DFT results

With HSE, we obtain for hafnium-site indium next to hafnium-site tantalum in monoclinic HfO₂ [P2₁/c, No. 14] (defect charge +1, electron spin 1/2, point symmetry ~C1) a net spin on all the Hf atoms of -0.03 electrons, a net spin on all the In atoms of 0.00 electrons, a net spin on all the O atoms of 1.03 electrons and a net spin on all the Ta atoms of 0.00 electrons.